Formula; Symmetry; Case; Functional; VBM depth below vacuum [eV]
SrOsO3; No. 12; (001)-oriented surface, 8.2 Å thick film; DFT-LDA; 4.1
Sr2CaO3; No. 164; (10-10)-oriented surface, 6.1 Å thick film; HSE06 hybrid DFT; 4.1
BaSe3; Cmcm; (001) surface, 14.6 Å film; DFT (PBEsol); 4.4
MgSnCoF6; No. 149; (11-20)-oriented surface, 5.3 Å thick film; r2SCAN meta-GGA; 5.9
ilmenite-type NaMnCl3; -; (0001)-oriented surface, 12.3 Å thick film; DFT (PBEsol); 6.3
CuAlSe2; No. 160; (11-20)-oriented surface, 9.9 Å thick film; r2SCAN meta-GGA; 5.0
Mg2CoBr6; No. 162; ultrathin sheet, 2-layer; HSE06 hybrid DFT; 7.8
WTe2; No. 187; ultrathin sheet, 2-layer; HISS+SOC; 4.7